Computed values

crystal  space group  case  method  result  experimental value
BaPbSn2O6  Fm-3m, #225  -  PBEsol  volume per atom 13.8 Å3/atom  -
vacancy-ordered double perovskite Cs2PtCl6  Fm-3m  neutral Pt vacancy, 36-atom cell  PBEsol  mean radial displacement of the defect's first coordination shell (positive outward) -0.065 Å; maximum displacement of a host atom from its unrelaxed position 1.157 Å  -
LaCuOS  P4/nmm  (100) surface, 5.9 Å film  PBEsol  ionization potential (IP) 3.65 eV  -
ferroelectric LiNbO3  R3c  (11-20) surface, 5.1 Å film  PBEsol  EA 2.78 eV  LiNbO3 (R3c): electron affinity = 1.5 eV
Al2ZrO5  Cmcm, #63  -  rigid-ion Morse (force field)  bulk modulus B_0 200 GPa  -
NiCuIn2  P4/mmm, #123  -  PBE  volume per atom 16.5 Å3/atom  -
ε-iron monosilicide  -  Ru substituting for Fe, 1 in every 16 substituted  r²SCAN  unit-cell parameter a 4.428 Å; mean dopant–neighbour distance over the 13 closest atoms 2.572 Å; change in average atomic volume 1.555 %  -
YScAlN3  P3m1, #156  C substituting for N (next to 3 Al and 3 Sc), 1 in every 12 substituted  r²SCAN  M_tot per cell 1 μB; maximum atom-resolved spin moment 0.317 μB  -